{"compound": "Cl1 Cs3 F2", "space_group": "P-3m1", "method": "MS1", "volume [Å³ per atom]": 32.9}
{"compound": "Ag2 Au1 F6 Na3", "space_group": "C2/m", "method": "HSE06", "volume [Å³ per atom]": 16.0}